First-principles data

Compound, Case, Functional, Remark, Result
"imidazole adsorbed on hydroxylated monoclinic HfO2(-111), with 2.3 terminal OH and 2.3 bridging OH per nm²", "undissociated, 0.76 molecules/nm²", ωB97M-V//r²SCAN+rVV10, not checked against measurements, adsorption energy (negative if bound) -1.71 eV
SiF₃N(CH₃)₂/t-WSi₂(112) (Si-terminated), -, rev-vdW-DF2, this method missed its lab check, "adsorption energy (negative if bound) -0.84 eV; formation energy (against CH4(g), NH3(g), SiH4(g), HF(g) and H2(g)) -3.41 eV"
CH₄ on an initially clean (101̄0) surface of GaN, "undissociated, 1.01 molecules/nm²", r²SCAN+rVV10, not checked against measurements, adsorption energy (negative if bound) -0.28 eV
CHF₃ adsorbate on a clean TiSi₂(001) substrate (C54 phase), "undissociated, 0.64 molecules/nm²", optB88-vdW, "not checked against measurements; the thin slab distorts; the surface is metastable, as it has a lower form", adsorption energy (negative if bound) -0.48 eV
MoOCl₄ on partially silylated alpha-cristobalite SiO₂(101) with 2.4 OSiMe3 and 2.4 OH per nm², "undissociated, 0.61 molecules/nm²", rev-vdW-DF2//r²SCAN+rVV10, not checked against measurements; one of several forms of this termination, adsorption energy (negative if bound) -0.48 eV
CH₂F₂ on clean monoclinic ZrO₂(1̄11), "undissociated, 0.75 molecules/nm²", ωB97M-V//r²SCAN+rVV10, not checked against measurements, adsorption energy (negative if bound) -0.85 eV
O₃ on an initially clean (110) surface of In₀.₅Ga₀.₅As, "undissociated, 0.69 molecules/nm²", HSE06-D3//r²SCAN+rVV10, "the same calculation in r2SCAN+rVV10 missed its lab check; the alloy is an ordered stand-in; at best metastable, as a reacted form is lower in r2SCAN+rVV10", adsorption energy (negative if bound) -2.32 eV
adsorbed NH₃ on β-Si₃N₄(0001) with surface densities of 6.0 nm⁻² OH and 6.0 nm⁻² NH, "undissociated, 0.67 molecules/nm²", CCSD(T)-corrected RPA+rSE//r²SCAN+rVV10, "not checked against measurements; the surface is metastable, as it has a lower form", adsorption energy (negative if bound) -0.59 eV
ZrCp(NMe2)3 adsorbed on bare TiN(100), "undissociated, 0.86 molecules/nm²", r²SCAN+rVV10, this method missed its lab check, adsorption energy (negative if bound) -2.44 eV
CF₃COOH(ads) on freestanding ML-MoS₂, "undissociated, 0.72 molecules/nm²", RPBE-D3//r²SCAN+rVV10, not checked against measurements, adsorption energy (negative if bound) -0.29 eV
SiH(NMe2)3 adsorbed on amorphous Al2O3 with 7.2 F per nm², "undissociated, 0.90 molecules/nm²", RPBE-D3//r²SCAN+rVV10, "not checked against measurements; one small patch, and a learned potential made the glass; the surface is metastable, as it has a lower form", adsorption energy (negative if bound) -1.79 eV
MoO₂I adsorbed on the Mo(110) surface precovered with 10.7 × 10^14 O atoms/cm², simulation cell of 1.12 nm² in the surface plane, r²SCAN+rVV10//rev-vdW-DF2, "the same calculation in rev-vdW-DF2 missed its lab check on clean surfaces; the layer rearranges into a higher form than its reference, and a lower one may exist; the layer has a lower arrangement that the search missed", adsorption energy (negative if bound) -4.63 eV
MeOH adsorbate on a clean RuAl(110) surface, "undissociated, 1.00 molecules/nm²", RPBE, the same calculation in r2SCAN+rVV10 missed its lab check, adsorption energy (negative if bound) -0.20 eV
"H₂ on hydroxylated wz-ZnO(101̄0) (3.0 terminal OH, 3.0 bridging OH, 3.0 H₂O per nm²)", "undissociated, 0.75 molecules/nm²", RPBE-D3//r²SCAN+rVV10, not checked against measurements, adsorption energy (negative if bound) -0.12 eV
HF adsorbed on bare Pt(111), "coverage 0.94 per nm², intact", rev-vdW-DF2, the same calculation in r2SCAN+rVV10 missed its lab check, adsorption energy (negative if bound) -0.17 eV
HEtCp molecule adsorbed on the (0001) surface of cobalt, EtCpH: 1-ethylcyclopentadiene, RPBE//rev-vdW-DF2, the same calculation in rev-vdW-DF2 missed its lab check, adsorption energy (negative if bound) 0.15 eV; formation energy (against CH4(g) and H2(g)) 8.09 eV
Ir(EtCp)(chd) adsorbed on Ir(111) precovered with 5.0 O per nm², "1.61 nm² cell, chd: 1,3-cyclohexadiene", r²SCAN+rVV10//rev-vdW-DF2, the same calculation in rev-vdW-DF2 missed its lab check on clean surfaces; an adsorbed state may be short-lived, adsorption energy (negative if bound) -1.62 eV; change in adsorption energy from the clean surface (positive if weaker) 0.09 eV
Ru(EtCp)2 adsorbed on Ru(0001) precovered with 10.1 H per nm², simulation cell of 1.59 nm² in the surface plane, RPBE//rev-vdW-DF2, the same calculation in rev-vdW-DF2 missed its lab check on clean surfaces; the search may have missed a lower arrangement of the layer, adsorption energy (negative if bound) 0.81 eV; change in adsorption energy from the clean surface (positive if weaker) 0.24 eV
NO adsorbed on Si-terminated CoSi2(111) precovered with 2.7 O per nm², 1.12 nm² cell, r²SCAN+rVV10//rev-vdW-DF2, the same calculation in rev-vdW-DF2 missed its lab check on clean surfaces; the surface itself rearranges, adsorption energy (negative if bound) -2.34 eV; change in adsorption energy from the clean surface (positive if weaker) -0.65 eV
As(NMe2)3 adsorbed on bare Cu(111), "undissociated, 1.14 molecules/nm²", vdW-DF2, the same calculation in r2SCAN+rVV10 missed its lab check, adsorption energy (negative if bound) -0.67 eV
"HNMe2 adsorbed on Si(100)-(2×1), with one H on each dimer atom", "undissociated, 0.85 molecules/nm²", r²SCAN+rVV10, not checked against measurements, adsorption energy (negative if bound) -0.31 eV
"PH₃ adsorbed on an amorphous Si₂N₂O surface terminated with 1.7 NH₂, 3.4 OH and 3.4 NH groups per nm²", "undissociated, 0.85 molecules/nm²", HSE06-D3//r²SCAN+rVV10, "not checked against measurements; one small patch, and a learned potential made the glass; the surface is metastable, as it has a lower form", adsorption energy (negative if bound) -0.38 eV
"SiH₂I₂-adsorbed hydroxylated bixbyite Y₂O₃ (111) surface, 3.1 bridging OH groups/nm²", "undissociated, 0.52 molecules/nm²", r²SCAN+rVV10, "not checked against measurements; at best metastable, as a reacted form is lower in r2SCAN+rVV10", adsorption energy (negative if bound) -1.93 eV
"acetic acid adsorbed on AlN(0001), with NH2 on three in four of the top Al atoms and NH3 on the rest", "undissociated, 1.00 molecules/nm²", RPBE-D3//r²SCAN+rVV10, "not checked against measurements; the slab has an unscreened polarization field; at best metastable, as a reacted form is lower in r2SCAN+rVV10", adsorption energy (negative if bound) -0.57 eV